Simulation summary

orthorhombic Sr2NpO4 (#55); r2SCAN+U; field gradient Vzz (Sr) -5.14 ×10²¹ V/m²; field gradient's asymmetry (Sr) 0.54; quadrupole coupling size (Sr) 37.9 MHz; highest NQR line (Sr) 6.17 MHz
triclinic C12H28Cs2MgN12O22 (#2); r2SCAN+rVV10; field gradient Vzz (Cs) -4.45 ×10²¹ V/m²; field gradient's asymmetry (Cs) 0.64; quadrupole coupling size (Cs) 0.369 MHz; highest NQR line (Cs) 0.076 MHz; field gradient Vzz (Mg) -0.24 ×10²¹ V/m²; field gradient's asymmetry (Mg) 0.73
orthorhombic La2YRh (#63); r2SCAN meta-GGA; field gradient Vzz (La) 9.55 ×10²¹ V/m²; field gradient's asymmetry (La) 0.11; quadrupole coupling size (La) 47.6 MHz; highest NQR line (La) 10.2 MHz; field gradient Vzz (Y) 6.64 ×10²¹ V/m²; field gradient's asymmetry (Y) 0.89
YPt2AlSi (P4/nmm); r2SCAN meta-GGA; field gradient Vzz (Si) -1.28 ×10²¹ V/m²; field gradient's asymmetry (Si) 0.00
tetragonal Sr2ZnReO6 (#87); r2SCAN meta-GGA; field gradient Vzz (Sr) -3.31 ×10²¹ V/m²; field gradient's asymmetry (Sr) 0.48; quadrupole coupling size (Sr) 24.4 MHz; highest NQR line (Sr) 3.99 MHz; field gradient Vzz (Zn) -0.84 ×10²¹ V/m²; field gradient's asymmetry (Zn) 0.55
tetragonal Sc2CuAl9 (#123); r2SCAN meta-GGA; field gradient Vzz (Sc) 0.07 ×10²¹ V/m²; field gradient's asymmetry (Sc) 0.00; quadrupole coupling size (Sc) 0.382 MHz; highest NQR line (Sc) 0.082 MHz; field gradient Vzz (Cu) 0.98 ×10²¹ V/m²; field gradient's asymmetry (Cu) 0.00
orthorhombic LaRhGa (#62); r2SCAN meta-GGA; field gradient Vzz (Ga) -5.28 ×10²¹ V/m²; field gradient's asymmetry (Ga) 0.70; quadrupole coupling size (Ga) 21.8 MHz; highest NQR line (Ga) 11.8 MHz
tetragonal Ni2RhPtGe2 (#99); r2SCAN meta-GGA; field gradient Vzz (Ni) 1.86 ×10²¹ V/m²; field gradient's asymmetry (Ni) 0.40; quadrupole coupling size (Ni) 7.27 MHz; highest NQR line (Ni) 3.73 MHz; field gradient Vzz (Rh) -3.82 ×10²¹ V/m²; field gradient's asymmetry (Rh) 0.00